DFT results

Q: What does B2GP-PLYP-D3(BJ)//ωB97X-D3(BJ) give for the gas-phase dissociative ionization e⁻ + Hdmpd → CH3CCHC(CH2)CH3 + CH3⁺ + 2 e⁻ (parent molecule: 2,4-dimethyl-1,3-pentadiene) (remark: this method's mean absolute error is over its lab check's limit)?
A: The thermodynamic threshold (T = 0 K) is 13.79 eV.

Task: estimate the r2SCAN-D4//ωB97X-D3(BJ) result for the gas-phase ion-pair formation e⁻ + Ti(OiPr)2 → Ti(OiPr)⁺ + OiPr⁻ + e⁻ (remark: not checked against measurements).
Answer: thermodynamic threshold (T = 0 K) 9.12 eV

Task: estimate the r2SCAN-D4//ωB97X-D3(BJ) result for the gas-phase ion-pair formation e⁻ + ZrCl2(NMe2) → ZrCl2⁺ + NMe2⁻ + e⁻ (remark: not checked against measurements).
Answer: thermodynamic threshold (T = 0 K) 10.76 eV

Task: estimate the PBE0-D3(BJ)//ωB97X-D3(BJ) result for the gas-phase ion-pair process e⁻ + SiCl2(OH)2 → SiCl2(OH)⁺ + OH⁻ + e⁻ (remark: not checked against measurements).
Answer: thermodynamic threshold (T = 0 K) 11.44 eV